First-principles data

Compound	Symmetry	Method	Net magnetic moment [μB per atom]
RbMgF3	P63/mmc	r²SCAN	0.00